DFT results

formula & case & method & remark & total energy change on polarization reversal with the dopant configuration frozen [meV per formula unit] & spontaneous polarization P$_s$ (half the switched charge along c) [μC cm⁻²] \\
\hline
HfO$_2$ (polar orthorhombic, No. 29) doped with Sc on 6.25% of cation sites and F on 3.12% of anion sites & fully relaxed at zero stress, one Hf$_{30}$Sc$_2$O$_{62}$F$_2$ special quasirandom structure, uniform switching path that exchanges the polar and spacer layers & r²SCAN+rVV10 & not checked against measurements & 34.2 & 51.8 \\
Al–Y co-doped polar o-phase Hf$_{0.5}$Zr$_{0.5}$O$_2$ (Pca2_1) with Al on 3.12% and Y on 3.12% of cation sites, compensated by vacancies on 1.56% of O sites & fully relaxed at zero stress, one Hf$_{15}$Zr$_{15}$AlYO$_{63}$ special quasirandom structure, uniform switching path that exchanges the polar and spacer layers & DFT (LDA) & not checked against measurements & 23.5 & 49.6 \\
ZrO$_2$:Ca (Pca2₁, 3.12% cation-site substitution, 1.56% of O sites vacant for charge balance) & (001) layer under equibiaxial strain of +3%, one Zr$_{31}$CaO$_{63}$ special quasi-random cell, domain-wall-free switching with interchange of spacer and polar sublayers & r²SCAN+rVV10 & not checked against measurements & 7.2 & 36.4 \\
Hf$_{0.5}$Zr$_{0.5}$O$_2$:(Sc,Ta) in the polar Pca2₁ phase, on 3.12% and 3.12% of cation sites respectively & fully relaxed at zero stress, one Hf$_{15}$Zr$_{15}$ScTaO$_{64}$ special quasirandom structure, uniform switching path that exchanges the polar and spacer layers & r²SCAN+rVV10 & not checked against measurements & -0.2 & 53.7 \\
HfO$_2$:(Y,Nb) in the polar Pca2₁ phase, on 12.5% and 12.5% of cation sites respectively & fully relaxed at zero stress, one Hf$_{24}$Y$_4$Nb$_4$O$_{64}$ special quasirandom structure, uniform switching path that exchanges the polar and spacer layers & r²SCAN+rVV10 & not checked against measurements & -5.9 & 52.9 \\
polar orthorhombic (Pca21) ZrO2 with La on 12.5% of the cation sites and Nb on 12.5% of the cation sites & stress-free, one quasi-random Zr24La4Nb4O64 cell, uniform polarization reversal with the polar and spacer layers swapping roles & DFT-PBEsol & not checked against measurements; the polar phase is strongly distorted & -7.2 & 39.5 \\
polar orthorhombic (Pca21) ZrO2 with Ti on 25% of the cation sites & stress-free, one quasi-random Zr24Ti8O64 cell, uniform polarization reversal with oxygen crossing the cation planes, through Pbcm & DFT-r2SCAN & not checked against measurements & 6.0 & 93.7 \\
polar orthorhombic (Pca21) ZrO$_2$ with Ti on 12.5% of the cation sites & fully relaxed at zero stress, one Zr$_{28}$Ti$_4$O$_{64}$ special quasirandom structure, uniform switching path that exchanges the polar and spacer layers & r²SCAN+rVV10 & not checked against measurements & -0.7 & 49.8 \\